First-principles data

cadmium zinc tin oxide (CdZnSn2O6) [R3, #146], neutral zinc monovacancy, 40 atoms per supercell by DFT-PBEsol -> calculated widest gap near the Fermi level 1.415 eV, calculated gap between filled and empty levels 0.000 eV
cobalt platinum palladium silicide (Co2PtPdSi4) [Pm, #6], nickel replacing cobalt (next to 2 Co, 2 Pt and 6 Si), site fraction 1/8 by DFT-PBEsol -> lattice constant a 5.259 Å, lattice constant b 3.395 Å, lattice constant c 5.848 Å, mean distance from the doped site to its 10 nearest neighbours 2.515 Å, change in volume per atom 0.186 %